Computed values

- Nb4SiC2 [No. 63], antimony replacing silicon (Sb_{Si}), 1 in 6: PBEsol+DMFT maximum dynamically screened moment of a d shell in the paramagnetic state 0.086 μ_B, largest instantaneous d-electron local moment 1.693 μ_B